We ran r²SCAN on Al-substituted wurtzite ZnO (cation-site fraction 4.17%) with compensating cation vacancies (cation-site fraction 2.08%) (no applied stress, one SQS realization with cell contents Zn45Al2O48, uniformly poled (one domain)) (remark: not checked against measurements) and found that its elastic constant C11 is 201 GPa, its elastic constant C12 is 120 GPa, its elastic constant C13 is 105 GPa, its elastic constant C33 is 209 GPa and its elastic constant C44 is 38 GPa.